* amorphous Ga2O3, H atom (neighbours Ga at 1.64 Å (which has 4 O), Ga at 1.85 Å (4 O); nearest O at 2.54 and 2.62 Å) at an O vacancy holding one H (charge +1; as H on metal; the missing O was bonded to 3 Ga; nearest metals Ga at 1.8 Å, Ga at 1.8 Å, Ga at 2.6 Å, Ga at 3.1 Å and Ga at 3.4 Å): LAK on r²SCAN geometries (remark: such values missed their lab check, which had only other elements; a learned potential made the glass) ²H quadrupole coupling constant C_Q 0.084 MHz, quadrupolar asymmetry parameter ηQ 0.17
* HCHO adsorbate on a bare germanium (100) substrate, p(2×2) buckled-dimer surface, undissociated, 0.78 molecules/nm²: r²SCAN+rVV10 net Bader charge of the adsorbate -0.85 e, ΔE_vac on adsorption 0.07 eV
* amorphous oxide with a metal composition of In:Ga:Zn = 1:3:2, In atom (bonded to 5 O; 4.00 Å from the defect) at an O vacancy holding one H (charge +1; as H on metal; the missing O was bonded to 2 In, 1 Ga and 1 Zn; nearest metals Ga at 1.7 Å, In at 2.1 Å, In at 2.6 Å, Zn at 2.6 Å and Ga at 3.7 Å): HSE06 on r²SCAN geometries (remark: such values missed their lab check, which had only other elements; a learned potential made the glass) indium-115 quadrupolar coupling C_Q -107 MHz
* monoclinic GaInO4Zn (P2/m, monoclinic), oxygen-aluminum pair (O_i–Al_Ga), Ga and Zn ordered in rows, charge +1, spin 1/2, about Cs symmetry, nucleus: Al with 5 O at 1.81 to 1.95 Å, part of the defect, 1.95 Å from the atom with the most spin: r²SCAN on HSE06 geometries (remark: the isotropic part lacks core polarization) a_iso(²⁷Al) -6.97 MHz, b(²⁷Al) = (A∥ − A_iso)/2 0.85 MHz
* Zn(N(CH3)2)(C2H5) adsorbed on Mo(110): detailed balance with unit sticking on r²SCAN+rVV10//rev-vdW-DF2 (remark: the same calculation in rev-vdW-DF2 missed its lab check on binding energies) lg(k_des/s⁻¹) at T = 200 °C -13.7, lg(k_des/s⁻¹) at T = 300 °C -8.3, lg(k_des/s⁻¹) at T = 400 °C -4.6
* Co(tmeda)Cl2 adsorbed on Al/Co-terminated CoAl(110), tmeda: tetramethylethylenediamine: rev-vdW-DF2 (remark: this method missed its lab check on binding energies; some starts fell apart, so it may be short-lived) ΔG_ads (harmonic approximation, 200 °C, 10 Pa) -0.56 eV, ΔG_ads (harmonic approximation, 300 °C, 10 Pa) -0.25 eV, ΔG_ads (harmonic approximation, 400 °C, 10 Pa) 0.05 eV
* hydrogen-terminated Si(111) surface with one H atom bonded to each topmost Si, reaction Si-H* + InMe3 → Si-InMe2* + CH4 (ligand exchange on a hydrogen-ended surface), lateral cell size 1.15 nm²: HSE06-D3(BJ)//r²SCAN+rVV10 (remark: not checked against measurements) activation energy from the adsorbed state 1.15 eV, ETS relative to the separated reactants 0.60 eV, transition-state energy relative to the adsorbed products 2.17 eV, overall activation energy (maximum energy increase from any state to any later state, including desorption) 1.15 eV
* gaseous Ru(PF3)2, name: bis(trifluorophosphine)ruthenium: ωB97M-V//ωB97X-D3(BJ) (remark: a ground state's spin is unsure) Ru 4d AO contribution to the ionized MO (vertical ionization) 51 %, P 3s AO contribution to the ionized MO (vertical ionization) 18 %, P 3p AO contribution to the ionized MO (vertical ionization) 16 %, F 2p AO contribution to the ionized MO (vertical ionization) 7 %, proportion of the orbital vacated on vertical ionisation lying outside the occupied shells of the free atoms 7 %, r_rms of the orbital vacated on vertical ionisation 1.8 Å